DFT results

| formula | symmetry | case | theory | remark | result |
|---|---|---|---|---|---|
| Ag₂HfSiO₅ | #19 | - | DFT-r2SCAN | - | volume 13 Å³/atom |
| Mn2FeN2 | I4/mmm | - | DFT-r2SCAN | - | largest atomic moment 3.38 μB; magnetisation 0.00 T; size of the spin polarisation at Fermi level 0.00 %; lead of parallel spins over the best other order -211 meV per magnetic atom |
| Ni₃Fe₅AlCr₃O₁₅N | #8 | - | DFT-r2SCAN | - | net moment 0.4 μB/atom |
| V₂SiO₄ | #70 | - | DFT-HSE06 | - | calculated least direct gap 3.31 eV |
| BiScO₂ | #2 | treated as non-magnetic | r²SCAN+rVV10 | - | density 6.19 g/cm³; cohesive energy 5.68 eV/atom; states at Fermi level 0.031 per eV per atom |
| Cu₂Al₂O₅ | #166 | - | DFT-r2SCAN | - | volume 10 Å³/atom |
| Mn₃InAl₅ | #63 | - | DFT-r2SCAN | - | largest atomic moment 3.21 μB; magnetisation 0.00 T; size of the spin polarisation at Fermi level 0.00 %; lead of parallel spins over the best other order -70 meV per magnetic atom |
| SrSc₂O₂ | #129 | - | DFT-r2SCAN | - | largest atomic moment 0.15 μB; magnetisation 0.00 T; size of the spin polarisation at Fermi level 0.00 % |
| Cr₂VO₅ | #8 | - | r²SCAN+U | the magnetic order is undecided | largest atomic moment 2.37 μB; magnetisation 0.13 T; lead of parallel spins over the best other order -9 meV per magnetic atom |
| Cu₅AgP₂ | #157 | - | r²SCAN+rVV10 | - | volume 13 Å³/atom |
| NaCrTe₂ | #227 | - | r²SCAN+rVV10 | - | energy of formation -0.7 eV/atom |
| 3C-SiC | #216 | - | diffusion Monte Carlo on cohesion (with LDA's fixed nodes, against r²SCAN+rVV10) | - | correction by diffusion Monte Carlo to the cohesive energy -0.12 eV per atom |
| AuZn(101̄0) slab | #157 | - | DFT-r2SCAN | - | work function 4.8 eV |
| Sr₂BiFeO₆ | #14 | gap: HSE06, wavelength: 589, thickness: 500 | r²SCAN+U with independent particles and HSE06's gap, at long wavelengths | - | long-wave refractive index by independent particles 2.29; long-wave birefringence by independent particles 0.052 |
| LiFe(SO₄)F | #2 | element: Li | PBEsol+U+V (each end's U and V by linear response) | - | mean voltage for removing all the Li, by PBEsol+U+V 4.29 V |
| As₂Se₂S(102) slab | #12 | - | r²SCAN+rVV10 | - | surface energy 0.2 J/m2 |